DFT results

Task: estimate the r²SCAN+rVV10 result for a surface Ta atom (bonded to 5 N, and to O of the adsorbate; 0.6 Å below the adsorbate-free surface's top heavy atom; one of 2 alike) beside reacted HCOOH (split into CHO2 (on Ta) and H (on N)) on TaN(100) (cubic, clean, distorted) (adsorbate coverage of 0.65 per nm²) (remark: the thin slab distorts; the surface is metastable, as it has a lower form; other products may be lower).
Answer: shortest Ta–N bond 2.21 Å, largest bonded Ta–N distance 2.33 Å and interatomic distance of the Ta-O bond (substrate to adsorbate) 2.15 Å